First-principles data

tetragonal KNb4O5F (P4/mmm, tetragonal) by r2SCAN -> total magnetic moment per atom 0.00 Bohr magnetons per atom
rhombohedral Sr3La2Sb4 (R3, rhombohedral) by r2SCAN -> total magnetic moment per atom 0.00 Bohr magnetons per atom
Sc7Nb2B6O6 (P-3m1) by r2SCAN -> total magnetic moment per atom 0.00 Bohr magnetons per atom
tetragonal La4Ni2Ru (I-42d, tetragonal) by r2SCAN -> total magnetic moment per atom 0.00 Bohr magnetons per atom
tetragonal Ti3OsIr (P4/mmm, tetragonal) by r2SCAN -> total magnetic moment per atom 0.00 Bohr magnetons per atom
cubic Sc3Se4 (I4132, cubic) by r2SCAN+rVV10 -> total magnetic moment per atom 0.00 Bohr magnetons per atom
YZnAsO (P4/nmm) by HSE06 -> total magnetic moment per atom 0.00 Bohr magnetons per atom
monoclinic MnZn2Ga2P4 (Cm, monoclinic) by r2SCAN+rVV10 -> total magnetic moment per atom 0.00 Bohr magnetons per atom